Formula	Space group	System	Method	Calculated band gap E$_g$ [eV]	experiment
wurtzite gallium monoarsenide	P6$_3$mc	-0.5% equibiaxial strain in (11$\bar{2}$0)	HSE06 hybrid DFT	1.43	unstrained GaAs (phase not stated): band gap 1.43 eV (near room temperature)